First-principles data

r2SCAN+rVV10 run on bare Si(100) in the p(2×2) buckled-dimer reconstruction, reaction Si2H6 → SiH2(SiH3)* + H*, simulation cell cross-section 1.18 nm² finished: length of the new Si-Si bond in the product = 2.35 Å, H-Si distance of the bond formed in the reaction, in the product geometry = 1.50 Å
r2SCAN+rVV10 run on H-covered 4H-SiC(000-1) with bilayer steps, apart from the reacting sites, reaction SiCl4(g) → SiCl3* + Cl* (dissociative adsorption) at two neighbouring atoms of a step's edge (bare Si and bare Si), periodic surface cell, 2.62 nm² finished: Si–Si distance for the bond formed in the reaction, in the product = 2.47 Å, Cl–Si distance for the bond formed in the reaction, in the product = 2.10 Å
r2SCAN+rVV10 run on Si0.5Ge0.5(001)-2×1 with co-adsorbed H on surrounding sites, reaction SiH2Cl2(g) → SiH2Cl* + Cl* (dissociative adsorption) at the two atoms of one dimer (bare Si and bare Si), periodic surface cell, 2.46 nm² (remark: one random arrangement of the alloy) finished: Si–Si distance for the bond formed in the reaction, in the product = 2.33 Å, Cl–Si distance for the bond formed in the reaction, in the product = 2.08 Å
r2SCAN+rVV10 run on clean Si(001)-(2×1) with a subsurface Ga atom under the reaction site, reaction SiH2Cl2(g) → SiHCl2* + H* (dissociative adsorption) at the two atoms of one dimer (bare Si and bare Si), periodic surface cell, 2.36 nm² finished: Si–Si distance for the bond formed in the reaction, in the product = 2.33 Å, H–Si distance for the bond formed in the reaction, in the product = 1.49 Å
r2SCAN+rVV10 run on chlorine-covered silicon (001)-2×1 surface with a single subsurface phosphorus atom immediately under the reacting site, reaction SiCl2(g) + Cl* → SiCl3* (insertion in a surface bond) at a surface Si atom, periodic surface cell, 2.36 nm² finished: Si–Si distance for the bond formed in the reaction, in the product = 2.37 Å, Si–Cl distance for the bond formed in the reaction, in the product = 2.02 Å